Formula  Space group  Functional  n (HSE06)  HSE06-calculated refractive-index anisotropy Δn
Na3Al5P6  No. 157  HSE06, on the structure from r2SCAN+rVV10, of the electrons alone, at long wavelengths  2.550  0.300
CaMg2N2  No. 164  HSE06, on the structure from r2SCAN, of the electrons alone, at long wavelengths  2.221  0.090